{"formula": "vacuum-separated HfO₂ (101) slab containing 5 cation planes and constructed from the tetragonal structure (space group P42/nmc)", "case": "indexed on a 3.6 × 3.6 × 5.2 Å cell, bare", "xc": "r2SCAN+rVV10", "remark": "not checked against measurements", "energy of the crystal that it was cut from relative to the bulk monoclinic (P21/c) phase [meV per cation]": 127.8}
{"formula": "N on O's site in amorphous InGaZnO4 of low density (5.53 g/cm³)", "case": "at an O site originally bonded to In at 2.13 Å, In at 2.16 Å, In at 2.22 Å, In at 2.34 Å, Fermi level at the conduction band minimum, against ½N2 and ½O2", "xc": "HSE06 (relaxed in HSE06)", "remark": "a learned potential made the glass; not checked against measurements, and a related check on crystals missed; one site in one model", "formation energy (charge +1) [eV]": 5.66, "formation energy (charge 0) [eV]": 4.74, "formation energy (charge -1) [eV]": 3.72}
{"formula": "α-cristobalite SiO2(101) with 4.9 single silanols per nm²", "case": "band of the symmetric C-H stretch of CH2 bonded to C and Si (one mode per cell) at the reacting site after the step O-H* + Si(nPr)(OMe)3 → O-Si(nPr)(OMe)2* + MeOH, 1.6 nm² cell", "xc": "PBEsol", "remark": "not checked against measurements; the product may have lower forms; rough, from few k-points", "infrared intensity (per cell, summed over both in-plane directions) [km/mol]": 4.5}
{"formula": "Ni2Si", "sg": "Pnma", "case": "Si vacancy", "xc": "PBEsol + transition-state theory with r2SCAN vibrations", "remark": "the same calculation in r2SCAN missed its lab check on diffusion in compounds; a lower path may exist", "log10 of the defect's own diffusion coefficient in cm²/s at 300 °C (along a)": -20.3}